| Crystal | Theory | Y-C distance (reacting bond in the first reactant) [Å] | Y-C Mayer bond order (reacting bond in the first reactant) | Hirshfeld charge on the Y in the first reactant [e] | H-O distance (reacting bond in the second reactant) [Å] | H-O Mayer bond order (reacting bond in the second reactant) |
|---|---|---|---|---|---|---|
| gas-phase protolysis YCp3 + HCOOH → Y(HCOO)Cp2 + CpH | ωB97X-D3(BJ) | 2.64 | 1.49 | 0.56 | 0.97 | 0.95 |